DFT results

compound & system & theory & remark & trap energy E$_T$ − E$_V$ for the 0/-1 transition, with E$_V$ of 4H-SiC [eV] & trap energy E$_T$ − E$_V$ for the -1/-2 transition, with E$_V$ of 4H-SiC [eV] \\
\hline
Si on C's site near the interface of nitrided SiO2 on the polar faces of 4H-SiC & 3.1 Å into the 4H-SiC from interface 2, the C face, (000-1), of 4H-SiC against nitrided SiO2, at a site bonded to 4 Si & r²SCAN & one site in one model; a metastable level in HSE06; the same calculation in HSE06 missed its lab check & 2.21 & 2.07 \\